Simulation summary

rutile germanium oxide (P42/mnm), defect pair of substitutional Si on the Ge site and substitutional Ga on the Ge site (Si_Ge–Ga_Ge), charge 0, spin 1/2, about Cs symmetry, nucleus: O with 3 Ge at 1.86 to 1.92 Å, 2.6 Å from the atom with the most spin, mean of 2 alike by DD-PBE0 on HSE06 geometries => isotropic hyperfine parameter a for ¹⁷O -2.01 MHz, ¹⁷O anisotropic HFCC A_aniso (A∥ = A_iso + 2A_aniso) -4.32 MHz, electric quadrupole interaction constant eQV_zz/h of O-17 7.67 MHz, Voronoi spin population of the atom 0.020 electrons
HfZrO4 (Pc), La on Zr's site next to Ta on Hf's site, polar orthorhombic phase, Hf and Zr in alternate (001) planes, charge -1, spin 1/2, about C1 symmetry, nucleus: O with 1 Ta at 2.14 Å, 2 Zr at 2.14 to 2.29 Å and 1 Hf at 2.20 Å, 2.14 Å from the atom with the most spin by r²SCAN on HSE06 geometries (remark: in a test radical the isotropic part was over 25% off the all-electron value) => isotropic hyperfine parameter a for ¹⁷O -2.03 MHz, ¹⁷O anisotropic HFCC A_aniso (A∥ = A_iso + 2A_aniso) -2.93 MHz
α-aluminium oxide, defect pair of substitutional Y on the Al site and substitutional Y on the Al site (Y_Al–Y_Al), charge +2, spin 1, about C1 symmetry, nucleus: O with 2 Al at 1.86 to 1.95 Å and 2 Y at 2.13 to 2.25 Å, 6.0 Å from the atom with the most spin by r²SCAN on HSE06 geometries (remark: in a test radical the isotropic part was over 25% off the all-electron value) => isotropic hyperfine parameter a for ¹⁷O -31.7 MHz, ¹⁷O anisotropic HFCC A_aniso (A∥ = A_iso + 2A_aniso) -23.2 MHz
magnesia, defect pair of a Mg monovacancy and substitutional Ti on the Mg site (V_Mg–Ti_Mg), charge +1, spin 1/2, about Cs symmetry, nucleus: O with 5 Mg at 2.12 to 2.23 Å, with the most spin by PBEsol on HSE06 geometries (remark: HSE06, which gave the structure, may spread the hole too far) => isotropic hyperfine parameter a for ¹⁷O -22.4 MHz, ¹⁷O anisotropic HFCC A_aniso (A∥ = A_iso + 2A_aniso) -66.9 MHz, electric quadrupole interaction constant eQV_zz/h of O-17 -7.76 MHz, Voronoi spin population of the atom 0.458 electrons